First-principles data

HSE06 on r²SCAN geometries predicts that an O atom (bonded to 1 In, 2 Ga and 1 Zn; 3.38 Å from the defect) at an O vacancy holding one H (charge -1; as H on metal; the missing O was bonded to 2 Ga and 1 Zn; nearest metals In at 2.0 Å, In at 2.1 Å, In at 2.4 Å, Ga at 2.8 Å and Ga at 3.5 Å) in glassy InGaZnO4 (remark: such values missed their lab check; a learned potential made the glass; it may ionize in a larger cell; metals trap two of the electrons, and in HSE06 such forms are almost never as stable as charge +1) has a ¹⁷O C_Q of -2.28 MHz.